| Compound | Case | Method | Remark | Result |
|---|---|---|---|---|
| regular bond between Si and O near the interface of amorphous SiO2 on β-phase Ga2O3(-201) | 1.7 Å into the amorphous SiO2 from interface 1, total charge 0, reaction: Si-O + HF → Si-F + H-O | r²SCAN+rVV10 | one path at one site in one model; the bonds that change differ from those named; an end point may not be fully relaxed; the top is that of the reactants' approach, before the bond breaks; not checked against measurements | reverse activation energy 1.84 eV |
| hydrolytic Si–O bond scission of Si(OH)3-OH by H3O⁺ in aqueous acid | microsolvated by 2 extra waters, 1 mol/L etchant, associative route | LC-ωPBE-D3(BJ)/SMD//B3LYP-D4 | this method missed its lab check; probably too high, as the hydronium must stay beside the bond | Gibbs energy change ΔG for forming the prereaction complex from the separated reactants at 25 °C 31.4 kJ/mol; activation free energy from the separated reactants to the first transition state (Si–O bond formation) at 25 °C 56.9 kJ/mol; Gibbs free energy of the intermediate (adduct) relative to the separated reactants at 25 °C 52.7 kJ/mol; Gibbs energy of the Si–O cleavage/H-transfer transition state TS2 at 25 °C relative to the reactants at infinite separation 59.3 kJ/mol; ΔG of the product complex vs. separated reactants (25 °C) 31.3 kJ/mol |
| O + Al(C2H5)3 → OH + Al(C2H4)(C2H5)2 (abstraction, gas phase) | - | ωB97X-D3(BJ) | - | triplet-path activation entropy from the free reactants (298 K, 1 bar) -122.7 J/(mol K); zero-point vibrational energy (ZPVE) contribution to the enthalpy of activation from the isolated reactants on the triplet surface -14.0 kJ/mol |
| pre-reactive complex of O with Sb(N(CH3)2)3 ahead of the gas-phase abstraction to Sb(CH3NCH2)(N(CH3)2)2 + OH | triplet state | PBE0-D3(BJ)//ωB97X-D3(BJ) | not checked against measurements | H(298 K) − ΣH(free reactants, 298 K) -158.8 kJ/mol |